Calculated properties

alpha-quartz SiO2, tin incorporated on the silicon sublattice neighboring nitrogen incorporated on the oxygen sublattice, charge -1, C1 symmetry, atom: the defect's N, with 1 Si and 1 Sn as neighbours by DFT (r2SCAN) -> highest single-atom vibrational wavenumber with all other atoms frozen 1005 cm-1, Einstein wavenumber along the intermediate principal axis (all other atoms fixed) 568 cm-1, lowest vibrational wavenumber from the single-atom partial Hessian (all other atoms frozen) 243 cm-1
4H-SiC (P63mc), interstitial N next to interstitial O, 4H polytype, charge -1, Cs symmetry, atom: the defect's O, with 1 C and 3 Si as neighbours by DFT (r2SCAN) -> highest single-atom vibrational wavenumber with all other atoms frozen 767 cm-1, Einstein wavenumber along the intermediate principal axis (all other atoms fixed) 623 cm-1, lowest vibrational wavenumber from the single-atom partial Hessian (all other atoms frozen) 532 cm-1